Calculated properties

(001) B1 GaN surface, slab thickness = 12.8 Å by r2SCAN+D3(BJ) → electron affinity χ 4.46 eV [experimental value: GaN (P63mc): electron affinity = 4.11 eV (n-type)]
Cs2PdF6 in Fm-3m, (110) surface, 12.6 Å film by GGA-PBE → electron affinity χ 5.04 eV